{"compound": "BH3 adsorbed on Ru(0001), with a full layer of H in fcc hollows", "system": "coverage 0.99 per nm², intact", "method": "vdW-DF2", "remark": "a bond of the surface opens", "length of the shortest adsorbate-to-surface H-Ru bond [Å]": 1.82}